LDA predicts that TaSc3O (space group Pm-3m) has a Poisson's ratio (Hill average) of 0.285, a longitudinal speed of sound in a polycrystal of 5.581 km/s, a transverse speed of sound in a polycrystal of 3.062 km/s and an elastic Debye temperature of 402.0 K.